Calculated properties

orthorhombic Al<sub>2</sub>AuGaLa (Imm2)
functional: DFT-PBEsol
V/N: 20.3 Å3/atom

tetragonal HgKLiSe<sub>2</sub> (I-4m2)
functional: MVS
electron effective mass: 0.23 m₀

Ti2TaGe2Si4 (C222)
functional: DFT (LDA)
computed energy band gap: 0.00 eV

SnFe2I6 (C2/m)
functional: BEEF-vdW
remark: doubtful: it includes the strain energy of another functional's geometry
E<sub>form</sub>: -0.42 eV per atom

tetragonal Mo<sub>2</sub>RhTi<sub>2</sub> (I4/mmm)
functional: DFT-PBEsol
VRH Poisson's ratio: 0.305
v<sub>L</sub> (polycrystal): 6.337 km/s
polycrystalline shear wave velocity: 3.355 km/s
θ<sub>D</sub> from elastic constants: 453.2 K

monoclinic SSc<sub>4</sub>Se<sub>3</sub>Te<sub>2</sub> (C2), +2% biaxial strain in the (010) plane
functional: HSE03+SOC
V/N: 27.2 Å3/atom

monoclinic Ba<sub>3</sub>Pb<sub>2</sub>S<sub>6</sub>Sn (C2)
functional: DFT-PBEsol
min. optical phonon freq. at Γ (imag. as negative): 29.84 cm⁻¹
mean electronic dielectric constant ε<sub>∞</sub>: 8.483
long-wavelength refractive index n<sub>∞</sub> averaged over polarisation directions: 2.913

Pt3S2Se2Te2 (Cm)
functional: DFT-PBEsol
DOS near E<sub>F</sub> (about ±0.4 eV): 0.320 states/eV per atom
Hill shear modulus: 37.19 GPa
modulus of elasticity (Hill average): 92.71 GPa
VRH Poisson's ratio: 0.246
v<sub>L</sub> (polycrystal): 3.405 km/s
polycrystalline shear wave velocity: 1.976 km/s